DFT results

| formula | system | theory | remark | ΔEf w.r.t. 0.75 BaTiO₃ + 0.25 BaSnO₃ (both perovskite) [meV per formula unit] |
|---|---|---|---|---|
| perovskite BaTiO3 with 2 Sn for Ti in 8 formula units | one quasi-random cell, stress-free | DFT-LDA | not checked against measurements | 0.0 |